Computed values

- Sc4AgNi2Zn (space group R-3m): PBEsol bulk modulus B 102 GPa
- monoclinic C4H6N6Se3 (space group C2/c, #15): HSE06+D3(BJ) calculated bandgap 2.04 eV